DFT results

With r²SCAN+rVV10, we obtain for the etch step *Ga + *SbH2 + HBr(g) → *Ga-Br + SbH3(g) (HBr turning SbH2 into SbH3; once the site has reacted with 2 HBr) on clean GaSb(110) surface (computational cell spanning 1.58 nm² in the surface plane) (remark: the saddle covers only a later part of the step; charges from the smooth valence density) a net Bader charge on the Sb atom involved in the reaction at the transition state of 0.48 e, a net Bader charge on the Br atom involved in the reaction at the transition state of -0.33 e and a net Bader charge on the H atom involved in the reaction at the transition state of 0.09 e.

Calculations on an Al atom (bonded to 5 O at 1.80 to 1.90 Å; bonded to the added O; 2.7 Å into the amorphous Al2O3 from the interface) at interstitial O (charge -2; 2.8 Å into the amorphous Al2O3 from the interface) in a stack of a-Al<sub>2</sub>O<sub>3</sub> on a-InGa<sub>3</sub>Zn<sub>2</sub>O<sub>8</sub> with PBEsol ΔSCF on HSE06 geometries (remark: atoms' shifts narrowly missed their lab check; one small model of the interface; includes a wider rearrangement of the stack; the frozen core made Al's shifts 12% off in test molecules) yield a ΔBE (Al 2p, same atom, with defect minus without) of -1.45 eV, an Al 2p chemical shift due to initial-state effects, relative to the same atom in the defect-free system of -1.38 eV and a final-state (screening) contribution to the Al 2p binding energy shift relative to the same atom in the defect-free structure of -0.07 eV.

Calculations on an O atom (bonded to 4 In; 3.52 Å from the defect) at interstitial H (charge -1; as a hydroxyl; nearest metals Zn at 2.4 Å, In at 2.6 Å, In at 2.6 Å, In at 2.7 Å and In at 2.9 Å) in amorphous In-Zn oxide (In:Zn = 5:1) with LAK on r²SCAN geometries (remark: such values missed their lab check; a learned potential made the glass; metals trap two of the electrons, and in HSE06 such forms are almost never as stable as charge +1; includes a lasting rearrangement of the glass) yield a ¹⁷O C_Q of 2.94 MHz.

With r²SCAN+rVV10, we obtain for the band of the Si-O stretch of OH bonded to Si (mixed with the bend of OH bonded to Si; motion of the slab's own bonds; the lower in wavenumber of 2 such; 3 modes per cell) at the reacting site before the step O-H* + SiMe3(NMe2) → O-SiMe3* + HNMe2 on Si<sub>0.5</sub>Ge<sub>0.5</sub>(100), dimers OH-terminated on Si and H-terminated on Ge, alternating sides along the row (cell covering 1.2 square nanometres) (remark: not checked against measurements; one random arrangement of the alloy) an I<sub>IR</sub> per cell (E ⊥ surface) of 230 km/mol.